Calculated properties

Rb2MnCl4 (dirubidium manganese tetrachloride) (I4/mmm, no. 139) by r2SCAN+U+rVV10 => Mn quadrupolar coupling magnitude 10.0 MHz, maximum manganese nuclear quadrupole resonance (NQR) frequency 3.01 MHz
Ce2Ni2In (P4/mbm) by r²SCAN => In quadrupolar coupling magnitude 144 MHz, maximum indium nuclear quadrupole resonance (NQR) frequency 23.9 MHz
Y2ScZrO (P4/mmm) by r²SCAN => O quadrupolar coupling magnitude 0.542 MHz, maximum oxygen nuclear quadrupole resonance (NQR) frequency 0.163 MHz
SrPt3As (I4mm) by r²SCAN => As quadrupolar coupling magnitude 36.6 MHz, maximum arsenic nuclear quadrupole resonance (NQR) frequency 18.3 MHz